Calculated properties

At the HSE06+D3 level, InGa<sub>35</sub>Se<sub>36</sub> [P3m1, no. 156] shows a theoretical E<sub>g</sub> (with SOC) of 1.73 eV, a crystallographic density D<sub>x</sub> of 5.24 g/cm³ and an E<sub>hull</sub> (compound itself excluded from the hull) of 2 meV atom⁻¹.

At the r²SCANh level, Ag<sub>8</sub>Al<sub>7</sub>O<sub>12</sub>(AsO<sub>4</sub>) [P1, no. 1] shows a theoretical E<sub>g</sub> (with SOC) of 2.07 eV, a crystallographic density D<sub>x</sub> of 5.66 g/cm³ and an E<sub>hull</sub> (compound itself excluded from the hull) of 125 meV atom⁻¹.

At the DFT-HSE06 level, La<sub>35</sub>LuMo<sub>6</sub>O<sub>72</sub> [P1, no. 1] shows a theoretical E<sub>g</sub> (with SOC) of 3.68 eV.

At the HSEsol level, Mg<sub>8</sub>Hg<sub>8</sub>Zn<sub>15</sub>SnSe<sub>32</sub> [P-4, no. 81] shows a theoretical E<sub>g</sub> (with SOC) of 0.89 eV, a crystallographic density D<sub>x</sub> of 5.64 g/cm³ and an E<sub>hull</sub> (compound itself excluded from the hull) of 40 meV atom⁻¹.

According to DFT-HSE06, Bi<sub>4</sub>Cu<sub>4</sub>W<sub>7</sub>TeO<sub>32</sub> [P1, no. 1] has a theoretical E<sub>g</sub> (with SOC) of 1.91 eV, a crystallographic density D<sub>x</sub> of 7.67 g/cm³ and an E<sub>hull</sub> (compound itself excluded from the hull) of 40 meV atom⁻¹.

According to B3LYP, La<sub>16</sub>LuBi<sub>15</sub>O<sub>48</sub> [R3, no. 146] has a theoretical E<sub>g</sub> (with SOC) of 4.31 eV, a crystallographic density D<sub>x</sub> of 7.14 g/cm³ and an E<sub>hull</sub> (compound itself excluded from the hull) of 98 meV atom⁻¹.

At the r²SCANh level, BaCd<sub>15</sub>Be<sub>8</sub>O<sub>24</sub> [P1, no. 1] shows a theoretical E<sub>g</sub> (with SOC) of 2.12 eV, a crystallographic density D<sub>x</sub> of 6.48 g/cm³ and an E<sub>hull</sub> (compound itself excluded from the hull) of 97 meV atom⁻¹.

According to r²SCANh, CaBe<sub>8</sub>Cd<sub>7</sub>Sn<sub>16</sub>P<sub>32</sub> [P-4, no. 81] has a theoretical E<sub>g</sub> (with SOC) of 1.66 eV, a crystallographic density D<sub>x</sub> of 4.35 g/cm³ and an E<sub>hull</sub> (compound itself excluded from the hull) of 50 meV atom⁻¹.

According to HSEsol, Mg8Ga16OTe15Se16 [P1] has a theoretical E<sub>g</sub> (with SOC) of 2.05 eV, a crystallographic density D<sub>x</sub> of 4.87 g/cm³ and an E<sub>hull</sub> (compound itself excluded from the hull) of 57 meV atom⁻¹.

At the r²SCANh level, BaSr15Ge16O48 [Fm-3m] shows a theoretical E<sub>g</sub> (with SOC) of 1.91 eV, a crystallographic density D<sub>x</sub> of 6.41 g/cm³ and an E<sub>hull</sub> (compound itself excluded from the hull) of 91 meV atom⁻¹.

According to r²SCANh, YSc<sub>15</sub>Mo<sub>8</sub>O<sub>48</sub> [Fmm2, no. 42] has a theoretical E<sub>g</sub> (with SOC) of 2.92 eV, a crystallographic density D<sub>x</sub> of 4.53 g/cm³ and an E<sub>hull</sub> (compound itself excluded from the hull) of 65 meV atom⁻¹.

According to HSEsol, TiSn<sub>24</sub>Ge<sub>7</sub>O<sub>40</sub> [P1, no. 1] has a theoretical E<sub>g</sub> (with SOC) of 2.17 eV, a crystallographic density D<sub>x</sub> of 5.84 g/cm³ and an E<sub>hull</sub> (compound itself excluded from the hull) of 108 meV atom⁻¹.

At the r²SCANh level, Ag<sub>16</sub>ScGa<sub>15</sub>Te<sub>8</sub>S<sub>24</sub> [P1, no. 1] shows a theoretical E<sub>g</sub> (with SOC) of 2.00 eV, a crystallographic density D<sub>x</sub> of 5.05 g/cm³ and an E<sub>hull</sub> (compound itself excluded from the hull) of 41 meV atom⁻¹.

According to r²SCANh, La<sub>7</sub>Ag<sub>8</sub>ScO<sub>16</sub> [P-1, no. 2] has a theoretical E<sub>g</sub> (with SOC) of 3.85 eV, a crystallographic density D<sub>x</sub> of 5.96 g/cm³ and an E<sub>hull</sub> (compound itself excluded from the hull) of 27 meV atom⁻¹.

According to r²SCANh, Mg<sub>8</sub>Hg<sub>7</sub>CdSi<sub>16</sub>As<sub>32</sub> [I-4, no. 82] has a theoretical E<sub>g</sub> (with SOC) of 1.61 eV, a crystallographic density D<sub>x</sub> of 5.03 g/cm³ and an E<sub>hull</sub> (compound itself excluded from the hull) of 8 meV atom⁻¹.

At the r²SCANh level, Al<sub>31</sub>Ge<sub>16</sub>BiS<sub>16</sub> [P2, no. 3] shows a theoretical E<sub>g</sub> (with SOC) of 1.44 eV, a crystallographic density D<sub>x</sub> of 3.20 g/cm³ and an E<sub>hull</sub> (compound itself excluded from the hull) of 66 meV atom⁻¹.

According to r²SCANh, ZrTi7Nb8Sb8O48 [P1] has a theoretical E<sub>g</sub> (with SOC) of 3.32 eV, a crystallographic density D<sub>x</sub> of 5.44 g/cm³ and an E<sub>hull</sub> (compound itself excluded from the hull) of 12 meV atom⁻¹.

At the HSEsol level, Ag<sub>8</sub>Mg<sub>16</sub>Ga<sub>7</sub>SbTe<sub>32</sub> [I-42m, no. 121] shows a theoretical E<sub>g</sub> (with SOC) of 1.31 eV, a crystallographic density D<sub>x</sub> of 4.86 g/cm³ and an E<sub>hull</sub> (compound itself excluded from the hull) of 27 meV atom⁻¹.

According to r²SCANh, Sr8Bi11TaO38 [P2] has a theoretical E<sub>g</sub> (with SOC) of 1.68 eV, a crystallographic density D<sub>x</sub> of 6.95 g/cm³ and an E<sub>hull</sub> (compound itself excluded from the hull) of 78 meV atom⁻¹.

At the r²SCANh level, Be<sub>8</sub>Sn<sub>8</sub>SbAs<sub>12</sub>P<sub>3</sub> [C2, no. 5] shows a theoretical E<sub>g</sub> (with SOC) of 1.22 eV, a crystallographic density D<sub>x</sub> of 5.05 g/cm³ and an E<sub>hull</sub> (compound itself excluded from the hull) of 15 meV atom⁻¹.

At the HSEsol level, Ag<sub>7</sub>CuMg<sub>16</sub>Al<sub>8</sub>Te<sub>32</sub> [I-42m, no. 121] shows a theoretical E<sub>g</sub> (with SOC) of 2.37 eV, a crystallographic density D<sub>x</sub> of 4.57 g/cm³ and an E<sub>hull</sub> (compound itself excluded from the hull) of 8 meV atom⁻¹.

According to r²SCANh, Zn<sub>8</sub>Ge<sub>8</sub>WTe<sub>7</sub>O<sub>48</sub> [P312, no. 149] has a theoretical E<sub>g</sub> (with SOC) of 3.96 eV, a crystallographic density D<sub>x</sub> of 6.37 g/cm³ and an E<sub>hull</sub> (compound itself excluded from the hull) of 25 meV atom⁻¹.

At the DFT-HSE06 level, Ca<sub>27</sub>(SeO)(O<sub>2</sub>)<sub>26</sub> [I4mm, no. 107] shows a theoretical E<sub>g</sub> (with SOC) of 3.57 eV.

According to DFT-HSE06, Sr8InAl11O24Se2 [P-4] has a theoretical E<sub>g</sub> (with SOC) of 3.81 eV, a crystallographic density D<sub>x</sub> of 3.34 g/cm³ and an E<sub>hull</sub> (compound itself excluded from the hull) of 18 meV atom⁻¹.

At the r²SCANh level, Zn8Ge8Te7SeO48 [P312] shows a theoretical E<sub>g</sub> (with SOC) of 3.74 eV, a crystallographic density D<sub>x</sub> of 6.20 g/cm³ and an E<sub>hull</sub> (compound itself excluded from the hull) of 22 meV atom⁻¹.

At the r²SCANh level, Ba<sub>8</sub>Pt<sub>8</sub>MoTe<sub>7</sub>O<sub>48</sub> [P312, no. 149] shows a theoretical E<sub>g</sub> (with SOC) of 2.62 eV, a crystallographic density D<sub>x</sub> of 6.64 g/cm³ and an E<sub>hull</sub> (compound itself excluded from the hull) of 19 meV atom⁻¹.

According to DFT-HSE06, Ba<sub>24</sub>YSc<sub>23</sub>O<sub>60</sub> [Pm, no. 6] has a theoretical E<sub>g</sub> (with SOC) of 4.17 eV.

According to r²SCANh, Ga8Nb7PO32 [Cm] has a theoretical E<sub>g</sub> (with SOC) of 4.63 eV, a crystallographic density D<sub>x</sub> of 5.02 g/cm³ and an E<sub>hull</sub> (compound itself excluded from the hull) of 64 meV atom⁻¹.

At the HSEsol level, Ag<sub>16</sub>Ga<sub>8</sub>Al<sub>8</sub>OSe<sub>31</sub> [P1, no. 1] shows a theoretical E<sub>g</sub> (with SOC) of 1.70 eV, a crystallographic density D<sub>x</sub> of 5.42 g/cm³ and an E<sub>hull</sub> (compound itself excluded from the hull) of 36 meV atom⁻¹.

At the r²SCANh level, Ag<sub>8</sub>InGa<sub>7</sub>O<sub>16</sub> [C2/m, no. 12] shows a theoretical E<sub>g</sub> (with SOC) of 1.78 eV, a crystallographic density D<sub>x</sub> of 7.32 g/cm³ and an E<sub>hull</sub> (compound itself excluded from the hull) of 10 meV atom⁻¹.

According to DFT-HSE06, BiAl7V24O72 [P-1, #2] has a theoretical E<sub>g</sub> (with SOC) of 3.36 eV.

According to r²SCANh, Mg<sub>8</sub>Hg<sub>7</sub>Zn<sub>16</sub>GeS<sub>32</sub> [P-42m, no. 111] has a theoretical E<sub>g</sub> (with SOC) of 1.63 eV, a crystallographic density D<sub>x</sub> of 4.46 g/cm³ and an E<sub>hull</sub> (compound itself excluded from the hull) of 54 meV atom⁻¹.